Computed values

When AuScPbSe3 (space group P2_1/m) (on the lattice of BaScAuSe3) is calculated with MS1, the density of electronic states g(E) within roughly 0.4 eV on either side of the Fermi level is 0.160 states/eV per atom.
We ran v2-sregTM on Ba3SrNi2Bi2O12 (space group P-4m2) and found that its density of electronic states g(E) within roughly 0.4 eV on either side of the Fermi level is 0.228 states/eV per atom.
We ran vdW-DF-C09 on CuSn2O3 (space group P2_1/m) and found that its density of electronic states g(E) within roughly 0.4 eV on either side of the Fermi level is 0.253 states/eV per atom and its highest spin magnetic moment among all atomic sites is 0.001 μ_B.
We ran DFT (PBEsol) on Si6S5 (space group C2/m) and found that its density of electronic states g(E) within roughly 0.4 eV on either side of the Fermi level is 0.313 states/eV per atom.
When Ru3SrBa2O9 (space group R-3m) (at 6 GPa) is calculated with DFT (PBEsol), the density of electronic states g(E) within roughly 0.4 eV on either side of the Fermi level is 0.577 states/eV per atom.
When Y5Ge3 (space group P6_3/mcm) (at 1.5 GPa) is calculated with rSCAN, the density of electronic states g(E) within roughly 0.4 eV on either side of the Fermi level is 0.531 states/eV per atom.
We ran DFT (r2SCAN) on ScAgZn6 (space group Amm2) and found that its density of electronic states g(E) within roughly 0.4 eV on either side of the Fermi level is 0.381 states/eV per atom and its energy relative to the P4/mmm ordering is 33.66 meV/atom.
We ran DFT (r2SCAN) on Ni3Pt4Co3Mn2 (space group P2/m) (+3% biaxial strain in the (001) plane) and found that its density of electronic states g(E) within roughly 0.4 eV on either side of the Fermi level is 0.829 states/eV per atom, its spin polarization around the Fermi energy is -54.61 % and its highest spin magnetic moment among all atomic sites is 3.724 μ_B.
When Al2Zn2Ti2Hf (space group Cm) (Cm order with 50% unlike pairs) is calculated with DFT (PBEsol), the density of electronic states g(E) within roughly 0.4 eV on either side of the Fermi level is 0.738 states/eV per atom and the energy relative to the Cmmm ordering is 2.702 meV/atom.
When UAs2 (uranium diarsenide) (space group Pnma) (+3.6% biaxial strain in the (100) plane) is calculated with DFT (LDA), the density of electronic states g(E) within roughly 0.4 eV on either side of the Fermi level is 2.096 states/eV per atom, the spin polarization around the Fermi energy is 75.70 % and the highest spin magnetic moment among all atomic sites is 1.728 μ_B. In the lab, unstrained UAs2 (tetragonal, P4/nmm) shows an ordered moment of 1.6 μB (for U, neutron diffraction).
We ran OFR2 on Zr8Fe3Pt (space group C222) (+2.4% shear strain between [001] and [010]) and found that its density of electronic states g(E) within roughly 0.4 eV on either side of the Fermi level is 1.062 states/eV per atom.
When NbSeS (space group P-3m1) (P-3m1 order with 12% unlike pairs) is calculated with rev-vdW-DF2, the density of electronic states g(E) within roughly 0.4 eV on either side of the Fermi level is 0.526 states/eV per atom and the relative energy taking the P-3m1 atomic ordering with 25% unlike-species pairs as zero is -2.211 meV/atom.
We ran N12 on PuCo3 (space group R-3m) and found that its density of electronic states g(E) within roughly 0.4 eV on either side of the Fermi level is 3.037 states/eV per atom, its spin polarization around the Fermi energy is 0.75 % and its highest spin magnetic moment among all atomic sites is 0.907 μ_B.
We ran HISS+SOC on ordered Ta0.5Nb0.5WCo4 (space group P3m1) and found that its density of electronic states g(E) within roughly 0.4 eV on either side of the Fermi level is 0.566 states/eV per atom.
We ran DFT (PBEsol) on IrFeRh6 (space group P-3m1) and found that its density of electronic states g(E) within roughly 0.4 eV on either side of the Fermi level is 1.277 states/eV per atom, its spin polarization around the Fermi energy is 10.62 % and its highest spin magnetic moment among all atomic sites is 3.010 μ_B.
We ran DFT (LDA) on Al7MgCaSr (space group P-4m2) and found that its density of electronic states g(E) within roughly 0.4 eV on either side of the Fermi level is 0.289 states/eV per atom.
When Pt10TiTa (space group Pmmm) is calculated with DFT (PBEsol), the density of electronic states g(E) within roughly 0.4 eV on either side of the Fermi level is 0.740 states/eV per atom.
When PtHf3Te8 (space group P-3m1) is calculated with DFT (r2SCAN), the density of electronic states g(E) within roughly 0.4 eV on either side of the Fermi level is 0.230 states/eV per atom.
We ran hybrid DFT (HSE06) on NiCo2Fe9Mn3 (space group Cm) and found that its density of electronic states g(E) within roughly 0.4 eV on either side of the Fermi level is 0.404 states/eV per atom, its spin polarization around the Fermi energy is -51.06 % and its highest spin magnetic moment among all atomic sites is 3.433 μ_B.
We ran vdW-DF-cx on Pb3Ag2Zn2P4 (space group P-3m1) (on the lattice of Ca3Ag2Zn2P4) and found that its density of electronic states g(E) within roughly 0.4 eV on either side of the Fermi level is 0.136 states/eV per atom.
When Ru7PdGe4 (space group P-3m1) is calculated with DFT (r2SCAN), the density of electronic states g(E) within roughly 0.4 eV on either side of the Fermi level is 0.621 states/eV per atom, the spin polarization around the Fermi energy is -12.29 % and the highest spin magnetic moment among all atomic sites is 1.319 μ_B.
We ran rev-vdW-DF2 on W2Re3S6Se4 (space group Cm) (at 2 GPa) and found that its density of electronic states g(E) within roughly 0.4 eV on either side of the Fermi level is 0.333 states/eV per atom.
When InGeTe2 (space group R-3m) is calculated with DFT (r2SCAN), the density of electronic states g(E) within roughly 0.4 eV on either side of the Fermi level is 0.369 states/eV per atom.
When ordered Mg1.5Zn0.25Cd0.25RhSi (space group Cm) is calculated with DFT (PBEsol), the density of electronic states g(E) within roughly 0.4 eV on either side of the Fermi level is 0.242 states/eV per atom.